Task: estimate the r2SCAN+SOC result for holes in Sr10(PO4)6S (space group P-3) (remark: The holes are so heavy that they may hop rather than move in bands, which the calculation assumes).
Answer: Seebeck coefficient S at T = 600 K and doping concentration 1e+18 cm⁻³ 750 μV K⁻¹, Seebeck coefficient S at T = 600 K and doping concentration 1e+19 cm⁻³ 552 μV K⁻¹, Seebeck coefficient S at T = 600 K and doping concentration 1e+20 cm⁻³ 352 μV K⁻¹ and Seebeck coefficient S at T = 600 K and doping concentration 1e+21 cm⁻³ 143 μV K⁻¹